We ran DFT (PBEsol) on rhombohedral Zn4BeSSe4 [R3m] and found that its average volume per atom is 20.6 Å³/atom.
When SrGaSi [P-6m2] is calculated with r²SCAN+D3(BJ), the average volume per atom is 23.5 Å³/atom.